According to BEEF-vdW, a neutral Sn-on-Cu antisite (site 1 of 2) in AgCu4AuSn2 in Amm2 (32-atom cell) has a D(E) averaged from about 0.4 eV below to about 0.4 eV above EF of 0.269 states/eV per atom. At the optB88-vdW level, cobalt-site iridium in ZrCo2Si2 in I4/mmm, No. 139 (Ir doping level: 10%) shows a D(E) averaged from about 0.4 eV below to about 0.4 eV above EF of 0.560 states/eV per atom. According to DFT-PBEsol, RhCrTa4 in P2/m, No. 10 has a D(E) averaged from about 0.4 eV below to about 0.4 eV above EF of 0.666 states/eV per atom. According to optPBE-vdW, CoNi3B4 in Pm has a D(E) averaged from about 0.4 eV below to about 0.4 eV above EF of 0.491 states/eV per atom and an energy of mixing ΔE_mix (reference states: CoB and NiB, both in space group Pnma) of 4.097 meV per atom.